BaMgTl2Cl6 (R-3), on the lattice of SrMgTl2Cl6 | GAM | static dielectric constant 13.3